[hybrid DFT (HSE06)] Cu₃Sn (space group P6₃/mmc, no. 194), (112̄0) biaxial strain, ε_∥ = +3%, ε_⊥ = 0: density of states within about 0.2 eV of the Fermi level = 0.196 states/eV per atom, energy relative to the unstrained cell = 17.17 meV/atom, mean in-plane stress, positive in tension = 6.039 GPa
[DFT-PBEsol] rock salt CdO, (001) biaxial strain, ε_∥ = +1.6%, ε_⊥ = 0: density of states within about 0.2 eV of the Fermi level = 0.243 states/eV per atom, mean Fermi velocity = 2.219 10⁵ m/s, energy relative to the unstrained cell = 5.966 meV/atom, mean in-plane stress, positive in tension = 4.644 GPa